{"formula": "LaRe3Si2", "sg": "P6/mmm", "case": "+3% biaxial strain in the (0001) plane, other dimensions held", "xc": "DFT-PBEsol", "average in-plane stress (tensile positive) [GPa]": 12.28}